Simulation summary

copper gallium aluminum oxide (Cu2GaAlO4) (Pnnm); PBEsol; G_Hill: 70.98 GPa; Hill-averaged Young's modulus: 187.5 GPa; isotropic Poisson ratio (VRH): 0.321; polycrystalline longitudinal elastic wave velocity v_l: 6.860 km s⁻¹; speed of sound (shear waves, polycrystal): 3.522 km s⁻¹
Co6Ni2SiGe3 (Pm); MACE-MPA-0 (machine-learned potential); G_Hill: 77.93 GPa; Hill-averaged Young's modulus: 206.9 GPa; max. Γ phonon freq. (computed cell): 341.7 1/cm; mixing enthalpy with respect to Pm Co3NiGe2 and Pm Co3NiSi2: 7.476 meV per atom; isotropic Poisson ratio (VRH): 0.327; polycrystalline longitudinal elastic wave velocity v_l: 5.905 km s⁻¹
tungsten molybdenum chromium carbide (W2MoCrC4) (Pmm2); SevenNet-0 (machine-learned potential); G_Hill: 107.4 GPa; Hill-averaged Young's modulus: 289.5 GPa; isotropic Poisson ratio (VRH): 0.348
MoWSTe3 (Pmn2_1); PET-OMAD-S+D3(BJ) (machine-learned potential); G_Hill: 44.95 GPa; Hill-averaged Young's modulus: 110.6 GPa; max. Γ phonon freq. (computed cell): 391.9 1/cm; isotropic Poisson ratio (VRH): 0.230
Ni3Pd3Ge2Si (Pm); PET-OMat-S (machine-learned potential); G_Hill: 45.63 GPa; Hill-averaged Young's modulus: 125.0 GPa; max. Γ phonon freq. (computed cell): 374.4 1/cm; isotropic Poisson ratio (VRH): 0.369; polycrystalline longitudinal elastic wave velocity v_l: 4.921 km s⁻¹; speed of sound (shear waves, polycrystal): 2.240 km s⁻¹
titanium tungsten nitride (TiWN) (P3m1); SevenNet-0 (machine-learned potential); G_Hill: 104.6 GPa; Hill-averaged Young's modulus: 279.4 GPa; elastic stiffness constant C11: 416.9 GPa; elastic stiffness constant C12: 172.8 GPa; elastic stiffness constant C13: 217.8 GPa; elastic stiffness constant C33: 535.7 GPa
WSiGe (Pmmn); PET-OMat-S (machine-learned potential); G_Hill: 136.5 GPa; Hill-averaged Young's modulus: 329.1 GPa; isotropic Poisson ratio (VRH): 0.205; polycrystalline longitudinal elastic wave velocity v_l: 5.830 km s⁻¹; speed of sound (shear waves, polycrystal): 3.551 km s⁻¹; θ_D from elastic constants: 478.4 K
aluminum gallium carbide (Al10Ga2C3) (C2); SevenNet-l3i5 (machine-learned potential); G_Hill: 16.50 GPa; Hill-averaged Young's modulus: 44.83 GPa; max. Γ phonon freq. (computed cell): 1739 1/cm; mixing enthalpy with respect to R-3m Ga4C and R-3m Al4C: -39.32 meV per atom
hafnium scandium iron antimonide (Hf5ScFeSb2) (Amm2); MACE-MPA-0 (machine-learned potential); G_Hill: 45.47 GPa; Hill-averaged Young's modulus: 119.5 GPa; max. Γ phonon freq. (computed cell): 201.5 1/cm; mixing enthalpy with respect to P-62m Sc6FeSb2 and P-62m Hf6FeSb2: 43.84 meV per atom; isotropic Poisson ratio (VRH): 0.314; polycrystalline longitudinal elastic wave velocity v_l: 3.902 km s⁻¹
Hg4ZnSe5 (R3m); Stillinger-Weber (force field); G_Hill: 19.85 GPa; Hill-averaged Young's modulus: 53.12 GPa; elastic stiffness constant C11: 87.38 GPa; elastic stiffness constant C12: 42.71 GPa; elastic stiffness constant C13: 37.46 GPa; elastic stiffness constant C33: 82.37 GPa
Ru2PAs (Pmc2_1); MACE-MPA-0 (machine-learned potential); G_Hill: 56.26 GPa; Hill-averaged Young's modulus: 151.5 GPa
silver indium telluride (AgInTe2) (P-4m2); MACE-MPA-0 (machine-learned potential); G_Hill: 10.41 GPa; Hill-averaged Young's modulus: 28.43 GPa; elastic stiffness constant C11: 52.90 GPa; elastic stiffness constant C12: 20.21 GPa; elastic stiffness constant C13: 31.58 GPa; elastic stiffness constant C33: 46.29 GPa
scandium indium nitride (Sc3In2N5) (Immm); MACE-MPA-0 (machine-learned potential); G_Hill: 119.0 GPa; Hill-averaged Young's modulus: 292.1 GPa; isotropic Poisson ratio (VRH): 0.227; polycrystalline longitudinal elastic wave velocity v_l: 7.501 km s⁻¹; speed of sound (shear waves, polycrystal): 4.456 km s⁻¹; θ_D from elastic constants: 641.0 K
Li4Ta3NbO12 (R3); MACE-MPA-0 (machine-learned potential); G_Hill: 76.14 GPa; Hill-averaged Young's modulus: 186.4 GPa; max. Γ phonon freq. (computed cell): 888.3 1/cm; mixing enthalpy with respect to R3c LiTaO3 and R3c LiNbO3: -3.598 meV per atom; isotropic Poisson ratio (VRH): 0.224; polycrystalline longitudinal elastic wave velocity v_l: 5.734 km s⁻¹
intermetallic W3Mo4 (C2/m); EAM (force field); G_Hill: 137.6 GPa; Hill-averaged Young's modulus: 357.4 GPa; isotropic Poisson ratio (VRH): 0.298; polycrystalline longitudinal elastic wave velocity v_l: 5.843 km s⁻¹; speed of sound (shear waves, polycrystal): 3.133 km s⁻¹; θ_D from elastic constants: 414.9 K
Ru2Sb2TeS (P21); PBE; G_Hill: 75.03 GPa; Hill-averaged Young's modulus: 185.5 GPa; isotropic Poisson ratio (VRH): 0.236; polycrystalline longitudinal elastic wave velocity v_l: 5.192 km s⁻¹; speed of sound (shear waves, polycrystal): 3.051 km s⁻¹